{"compound": "the gas-phase dissociative ionization e⁻ + BCl(OH2) → BCl + H2O⁺ + 2 e⁻", "method": "B2GP-PLYP-D3(BJ)//ωB97X-D3(BJ)", "remark": "not checked against measurements", "thermodynamic threshold energy at 0 K [eV]": 12.59}
{"compound": "silanol-terminated SiO2(101) in the α-cristobalite structure, αOH = 4.9 OH/nm² (single silanols only)", "system": "reaction O-AlMe(OiPr)* + NH3 → O-Al(NH2)(OiPr)* + CH4 (co-reactant's ligand exchange; following O-H* + AlMe2(OiPr) → O-AlMe(OiPr)* + CH4; the grafted Al is bonded to one O and one OH of the surface), 1.63 nm² supercell", "method": "r²SCAN+rVV10", "net charge of the reacting Al atom from Bader analysis of the transition state [e]": 2.56, "net charge of the reacting C atom from Bader analysis of the transition state [e]": -0.62, "net charge of the reacting N atom from Bader analysis of the transition state [e]": -1.42, "net charge of the reacting H atom from Bader analysis of the transition state [e]": 0.35}
{"compound": "rupture of the Si–N linkage upon H2F3⁻ attack on Si(NH2)2F–NHSiH3 (a molecular model of silicon nitride) in aqueous media", "system": "3 added explicit waters, c(etchant) = 1 mol/L, along the associative path", "method": "ωB97M-V/C-PCM//B3LYP-D4", "remark": "this method missed its lab check", "relative Gibbs energy of the pre-reactive complex (25 °C, separated reactants as zero) [kJ mol⁻¹]": 30.6, "Gibbs free energy of the first transition state (Si-F bond formation) relative to the separated reactants at 25 °C [kJ mol⁻¹]": 50.3, "Gibbs free energy of the first intermediate (adduct) relative to the separated reactants at 25 °C [kJ mol⁻¹]": -28.6, "ΔG‡(TS2, H transfer) measured from the separated reactants at 25 °C [kJ mol⁻¹]": -2.5, "ΔG(IM2) relative to isolated reactants (adduct, T = 25 °C) [kJ mol⁻¹]": -27.3, "ΔG(isolated reactants → TS3) at 25 °C with the Si-O bond forming in TS3 [kJ mol⁻¹]": 1.2}
{"compound": "Ge monolayer on Si(001)-(2×1), bare except at the reaction site", "system": "reaction SiHCl* → SiCl* + H* (decomposition of an adsorbed fragment; the group's H moves to a surface Ge atom that is bonded to its site) bridging neighbouring atoms of two dimers in one row (Ge and Ge), 2.36 nm² supercell", "method": "transition-state theory on r²SCAN+rVV10", "remark": "this method missed its lab check on barriers; a state with two lone dangling bonds may have a lower, spin-polarized form", "common logarithm of the rate constant in s⁻¹ for going from the path's initial state over the barrier at 400 °C": 6.3, "common logarithm of the rate constant in s⁻¹ for going from the path's initial state over the barrier at 600 °C": 8.0, "common logarithm of the rate constant in s⁻¹ for going from the path's initial state over the barrier at 800 °C": 9.0, "common logarithm of the rate constant in s⁻¹ for going from the path's initial state over the barrier at 1000 °C": 9.7}
{"compound": "rhombohedral NaSn2As2", "space_group": "R-3m", "system": "r2SCAN-optimized geometry", "method": "HSE06 + Boltzmann transport with a constant relaxation time", "remark": "the same calculation in r2SCAN missed its lab check on Hall coefficients for a constant mean free path; without dispersion, so weakly bound layers or chains may lie too far apart; the mean Hall coefficient's sign depends on the scattering that is assumed; so anisotropic that a polycrystal's value can lie far from the mean", "weak-field ordinary Hall coefficient at 295 K with the magnetic field along the a axis [×10⁻¹⁰ m³/C]": -8.24, "RH (ordinary, B → 0, B ∥ c, T = 295 K, negative if electron-like) [×10⁻¹⁰ m³/C]": -4.79, "295 K ordinary Hall coeff. (low field, avg. over directions, − for electrons, + for holes) [×10⁻¹⁰ m³/C]": -7.09}
{"compound": "the fifth intermediate in the aqueous cleavage of the Si-N bond of Si(NH2)3-NHSi(CH3)3 (a cluster model of SiCN) by water (helped by H3PO4)", "system": "3 further explicit waters, etchant at 1 mol/L, associative path; at this point: adduct", "method": "ωB97M-V/SMD//B3LYP-D4", "Si–N(leaving group) Wiberg bond index": 0.69, "charge of the central Si in Knizia's intrinsic atomic orbital scheme [e]": 1.73, "partial charge on the leaving nitrogen from intrinsic atomic orbital analysis [e]": -1.17}
{"compound": "zinc blende Al0.67Sc0.33N with Ca on 2.08% of the cation sites and O on 2.08% of the anion sites", "system": "stress-free, one quasi-random Al31Sc16CaN47O cell", "method": "LDA", "remark": "not checked against measurements", "a lattice parameter [Å]": 4.510}
{"compound": "rutile TiO2 with 2 B for Ti and 1 O vacancy in 16 formula units", "system": "lowest arrangement found, stress-free, space group P1, the ideal rutile cell's axes a ≤ b", "method": "LDA", "remark": "not checked against measurements", "unit cell parameter a [Å]": 4.545, "unit-cell edge length b [Å]": 4.566, "c [Å]": 2.898, "Vf.u. [Å^3]": 30.07, "maximum lattice angle deviation from 90° [degrees]": 0.1}
{"compound": "amorphous InGaZnO4 of low density (4.75 g/cm³)", "system": "O atom (of a hydroxyl; neighbours Zn at 2.21 Å (which has 4 O), In at 2.26 Å (6 O), In at 2.43 Å (6 O); H at 0.973 Å; 0.97 Å from the defect) at interstitial H (charge +1; as a hydroxyl; nearest metals Zn at 2.6 Å, In at 2.6 Å, In at 2.7 Å, Ga at 3.3 Å and Ga at 3.6 Å), 1 eV broadening, energy scale calibrated to ZnO's measured peak", "method": "r²SCAN with half a core hole", "remark": "not checked against measurements; a learned potential made the glass; includes a lasting rearrangement of the glass", "oxygen K-edge photoabsorption cross section at peak 1 of 2 [Mb]": 1.32, "cross section at the 2nd of 2 maxima in the O K-edge NEXAFS [Mb]": 0.49}
{"compound": "the gas-phase reaction Ag(acnac) → Ag + acnac", "system": "acnac: 4-methylamino-3-penten-2-onato", "method": "r²SCAN-D4//PBE0-D3(BJ)", "remark": "not checked against measurements", "bond dissociation enthalpy at 298 K [kJ mol⁻¹]": 209.6}
{"compound": "yttrium- and fluorine-doped TiO2 anatase (1 Y in place of titanium and 1 F in place of oxygen in 8 formula units)", "system": "most stable arrangement identified, cell fully relaxed at 0 GPa", "method": "LDA", "remark": "the same calculation in r2SCAN+rVV10 missed its lab check; these methods wrongly put other TiO2 phases below rutile", "energy difference ΔE relative to the rutile structure [meV per formula unit]": -58.0}
{"compound": "HCO adsorbed on Si-terminated C49-TiSi2(021) (axes a < c < b)", "method": "RPBE//rev-vdW-DF2", "remark": "the same calculation in rev-vdW-DF2 missed its lab check", "E_form (ref. CH4(g), H2O(g), H2(g)) [eV]": 1.89}
{"compound": "Me-amd adsorbed on Ni/Si-terminated NiSi(010) (axes b < a < c)", "system": "Me-amd: N,N'-dimethylacetamidinate", "method": "rev-vdW-DF2", "shortest N-Si distance (adsorbate N, surface Si) [Å]": 1.85, "length of the longest C-N bond within the adsorbed species [Å]": 1.47, "length of the C–C bond in the adsorbed state [Å]": 1.51}
{"compound": "O-site vacancy at the (100)-plane 180° domain wall in Pca2₁ orthorhombic HfO2", "system": "unflipped tetragonal distortion, zero polar-layer shift across the wall, q = +2, defect at x = 0.25, y = 0.75, z = 0.25 of the nonpolar parent cell, 3-fold O site, areal density 1/(51 Å²) on the wall", "method": "LDA on r²SCAN+rVV10 geometries", "remark": "not checked against measurements; the defect changes its form as the wall passes; a layer can be half reversed, so the wall's places are only nominal; the wall slides freely from some places; the fixed cell favours places midway through a step; the wall is held partway through a step, so it depends on the defects' spacing; uncorrected for its images' field, which can attract the wall", "binding energy of the defect to the domain wall, positive for attraction [eV]": 0.649}
{"compound": "bare Co(0001)", "system": "reaction [C4H9S]* + Hf(NMe2)4 → NMe2* + [C4H9S]Hf(NMe2)3 (Hf(NMe2)4 = tetrakis(dimethylamido)hafnium) at a full inhibitor layer of butanethiol (bound by BuSH → C4H9S* + ½ H2; 6.1 per nm²), 1.47 nm² cell, gas at 10 Pa", "method": "transition-state theory on r²SCAN+rVV10", "remark": "not checked against measurements; a surface atom is drawn up, over an unknown barrier; an inhibitor lifts off the surface, over an unknown barrier; from a constrained structure, not a true saddle; with estimated vibrations", "log10 of the prefactor of the reaction from the adsorbed state in s⁻¹ at 250 °C": 9.9, "decadic logarithm of the rate coefficient in s⁻¹ for reaction out of the adsorbed state at 250 °C": -33.6}
{"compound": "cubic RuAl (ruthenium monoaluminide)", "space_group": "Pm-3m", "system": "H in an interstitial position", "method": "r²SCAN + defect scattering theory", "remark": "not checked against measurements", "dρ_0/dc (c → 0) [μΩ cm per at.%]": 0.650}
{"compound": "the gas-phase dissociative electron attachment e⁻ + Se(OH)(OEt) → Se(OEt)⁻ + OH", "method": "r²SCAN-D4//ωB97X-D3(BJ)", "remark": "not checked against measurements", "thermodynamic threshold energy at 0 K [eV]": 1.02}
{"compound": "wurtzite gallium(III) nitride", "space_group": "P6_3mc", "system": "Ga vacancy paired with O replacing N, charge +1, spin 3/2, about Cs symmetry, nucleus: Ga with 4 N at 1.93 to 1.95 Å, 1.94 Å from the atom with the most spin, mean of 2 alike", "method": "PBEsol on HSE06 geometries", "remark": "a state with opposed spins is lower; the ground state is unsure; the isotropic part lacks core polarization", "⁶⁹Ga isotropic hyperfine coupling [MHz]": -29.2, "axial hyperfine coupling constant b of ⁶⁹Ga (with A∥ = a + 2b) [MHz]": 0.56}
{"compound": "amorphous In-Ga-Zn-O (In:Ga:Zn = 1:3:6)", "system": "O atom (neighbours Ga at 1.82 Å (which has 4 O), Zn at 1.97 Å (5 O), In at 2.03 Å (6 O)), melt-quench model no. 4, without defects", "method": "HSE06 ΔSCF on r²SCAN geometries", "remark": "not checked against measurements; a learned potential made the glass", "O 1s core-level shift (CLS) from the mean O binding energy in the pristine film [eV]": -0.24}
{"compound": "W", "space_group": "Im-3m", "system": "Mn on W's site at the 1/2⟨111⟩ screw dislocation, Burgers vector 1/2⟨111⟩, line along ⟨111⟩, one defect per 8.2 Å of line", "method": "GGA-PBEsol", "remark": "the same calculation in r2SCAN missed its lab check", "binding energy to the dislocation (positive = attractive) [eV]": 0.51}
{"compound": "a-Al2O3 with an areal fluorine density of 7.2×10¹⁴ cm⁻²", "system": "reaction Al* + 3 F* + 2 H(Me2amd)(g) → Al vacancy + AlF(Me2amd)2(g) + 2 HF(g) (Me2amd = N,N'-dimethylacetamidinate) at a top Al atom (originally bonded to 2 O and 2 F), 1.11 nm² supercell", "method": "HSE06-D3(BJ)//r²SCAN+rVV10", "remark": "r2SCAN+rVV10 missed its lab check on which materials etch; one patch of a glass that a learned potential made; the surface is metastable, as it has a lower form", "energy of the overall reaction per atom removed [eV]": 3.28}
{"compound": "diamond cubic Si", "space_group": "Fd-3m", "system": "Au on Si's site next to B on Si's site, charge +1, spin 1/2, about C3v symmetry, nucleus: Si with 4 Si at 2.35 to 2.38 Å, 7.92 Å from the atom with the most spin, mean of 3 alike", "method": "r²SCAN on HSE06 geometries", "remark": "sensitive to the k-mesh", "local spin population from Voronoi analysis [electrons]": 0.009}
{"compound": "w-Al0.67Sc0.33N with 18.8% Ti and 6.25% compensating vacancies on the cation sublattice", "system": "zero stress, one Al20Sc16Ti9N48 special quasirandom structure (SQS)", "method": "r²SCAN+rVV10", "static dielectric tensor component ε11 = ε22 at constant strain (3 ∥ c)": 12.16, "ε33^S (static)": 47.38}
{"compound": "Si2H6* → SiH3SiH2* + H* on Ru(0001) precovered with 11.8 Si/nm²", "system": "supercell area of 1.02 nm²", "method": "optB88-vdW//rev-vdW-DF2", "remark": "not checked against measurements; the surface itself rearranges; the layer rearranges into a lower form than its reference; the layer has a lower arrangement that the search missed", "reaction energy E_rxn, non-interacting separate adsorbates [eV]": -1.45}